Simulation summary

crystal & theory & remark & log10 of the desorption rate constant in s⁻¹ at 200 °C & log10 of the desorption rate constant in s⁻¹ at 300 °C & log10 of the desorption rate constant in s⁻¹ at 400 °C \\
\hline
SiHF$_3$ on (110)-oriented tetragonal MoSi$_2$ with a mixed Mo/Si terminating layer & detailed balance with unit sticking on optB88-vdW//rev-vdW-DF2 & the same calculation in rev-vdW-DF2 missed its lab check on binding energies & 5.1 & 6.9 & 8.2 \\
surface-bound CH$_3$NCH$_2$ on aluminum-terminated Al$_3$Ti(110) & detailed balance with unit sticking on optB88-vdW//rev-vdW-DF2 & the same calculation in rev-vdW-DF2 missed its lab check on binding energies & 3.5 & 6.0 & 7.8 \\
HCOOH adsorbate on Rh(111) & detailed balance with unit sticking on rev-vdW-DF2 & this method missed its lab check on binding energies; some starts fell apart, so it may be short-lived & 9.0 & 10.2 & 11.1 \\
CH3OH adsorbed on Mo(111) & detailed balance with unit sticking on RPBE//rev-vdW-DF2 & the same calculation in rev-vdW-DF2 missed its lab check on binding energies & 12.4 & 12.9 & 13.3 \\
SiH3CH2CHCH2 adsorbed on Co/Si-terminated CoSi(100) & detailed balance with unit sticking on rev-vdW-DF2 & this method missed its lab check on binding energies; some starts fell apart, so it may be short-lived & -4.5 & -0.5 & 2.3 \\
atomic Cl adsorbed on Al-terminated RuAl(100) & detailed balance with unit sticking on rev-vdW-DF2 & this method missed its lab check on binding energies & -30.5 & -22.8 & -17.4 \\
CH$_3$I on Mo/N-terminated β-Mo$_2$N(001) & detailed balance with unit sticking on optB88-vdW//rev-vdW-DF2 & the same calculation in rev-vdW-DF2 missed its lab check on binding energies & 3.2 & 5.2 & 6.5 \\
SiBrCl$_3$(ads) on the mixed Si–Ti termination of C54-TiSi$_2$(131) (unit cell edges a < b < c) & detailed balance with unit sticking on optB88-vdW//rev-vdW-DF2 & the same calculation in rev-vdW-DF2 missed its lab check on binding energies & 6.0 & 7.7 & 8.8 \\
Al(CH3)Br2 adsorbed on Al-terminated Al3Ta(110) & detailed balance with unit sticking on rev-vdW-DF2 & this method missed its lab check on binding energies & -4.2 & -0.5 & 2.0 \\
surface-bound HI on silicon-terminated NiSi$_2$(111) & detailed balance with unit sticking on rev-vdW-DF2 & this method missed its lab check on binding energies; some starts fell apart, so it may be short-lived & 12.0 & 12.4 & 12.6 \\
NiCl2 adsorbed on Ni-terminated δ-Ni2Si(100) (axes b < a < c) & detailed balance with unit sticking on optB88-vdW//rev-vdW-DF2 & the same calculation in rev-vdW-DF2 missed its lab check on binding energies & -22.5 & -15.7 & -10.9 \\
PF$_3$ adsorbed on RhSi(011) (MnP type, b < a < c setting) with Si termination & detailed balance with unit sticking on RPBE//rev-vdW-DF2 & the same calculation in rev-vdW-DF2 missed its lab check on binding energies & 11.2 & 12.0 & 12.6 \\